Simulation summary

Cd4Sn2Se3S5 (Pm)
functional: DFT-PBEsol
volume: 26.8 Å³ per atom

Ag<sub>2</sub>FeLa<sub>5</sub> (010) surface (Pbam, no. 55), 12.2 Å film
functional: vdW-DF3-opt2
remark: doubtful: it includes the strain energy of another functional's geometry
surface energy: 0.84 J/m²

InAsS<sub>3</sub> (Pnma, no. 62), silicon incorporated on the arsenic sublattice, 1 in 8
functional: r²SCAN+D3(BJ)
calculated widest gap near the Fermi level: 0.812 eV
calculated gap between filled and empty levels: 0.000 eV

La3Bi2S (P-3m1), P substituting for S, 1 in 4
functional: DFT (r2SCAN)
lattice constant a: 4.537 Å
lattice constant c: 11.13 Å
mean distance from the doped site to its 6 nearest neighbours: 3.052 Å
change in volume per atom: 0.657 %

RuPtNi2Al2 (P4mm)
functional: AM05
density of states within about 0.4 eV of the Fermi level: 0.873 states/eV per atom

AlRh<sub>2</sub>W (P4/mmm, no. 123)
functional: DFT (r2SCAN)
density of states within about 0.4 eV of the Fermi level: 0.350 states/eV per atom

bridgmanite (MgSiO<sub>3</sub>) (Pnma, no. 62), bromine incorporated on the oxygen sublattice (4-fold site), 1 in 24
functional: DFT-PBEsol
remark: doubtful
substitution energy: 10.58 eV

SrBaSbI (R3m, no. 160), tin incorporated on the antimony sublattice, 1 in 7
functional: SCAN
net spin moment of the cell: 1 μB
largest spin moment on one atom: 0.266 μB

ZnNaRbS<sub>2</sub> (C2/c, no. 15)
functional: r²SCAN+SOC
calculated smallest direct gap: 2.891 eV

YMg<sub>15</sub> (P-6m2, no. 187), copper incorporated on the magnesium sublattice (site 1 of 5), 1 in 45
functional: DFT (LDA)
density of states within about 0.4 eV of the Fermi level: 0.422 states/eV per atom

Al<sub>4</sub>Mo<sub>2</sub>Sc (101) surface (I4/mmm, no. 139), 4.1 Å film
functional: DFT (r2SCAN)
surface energy: 1.76 J/m²

Cd<sub>4</sub>SSe<sub>2</sub>Te (R3m, no. 160), neutral sulfur-on-selenium antisite (site 1 of 2), 32-atom cell, from the pure elements
functional: revTPSS
remark: doubtful: it includes the strain energy of another functional's geometry
formation energy: 0.01 eV